monoclinic ordered In0.5Al0.25Ga0.25Sb (space group Pm); DFT (PBE); mean distance from the Sb site to its first shell of neighbours: 2.772 Å
monoclinic TaSbO (space group C2/m); DFT (PBEsol); mean distance from the Sb site to its first shell of neighbours: 2.838 Å
monoclinic Ag2Sb8O21 (space group C2/m); r2SCAN meta-GGA (remark: doubtful: the result may have an error that comes from the set-up or the analysis); mean distance from the Sb site to its first shell of neighbours: 2.064 Å
monoclinic Sb3B5As8 (space group Pm); r2SCAN meta-GGA; mean distance from the Sb site to its first shell of neighbours: 2.771 Å